First-principles data

At the optB88-vdW//r²SCAN+rVV10 level, RuO4 adsorbed on dried a-SiO₂ substrate with strained Si exposed at the surface and free OH at 1.4 groups/nm² (1.45 nm² periodic slab model) (remark: not checked against measurements; one patch of a glass that a learned potential made; the slab has a lower form) shows a molecular adsorption energy (negative if bound) of -0.80 eV.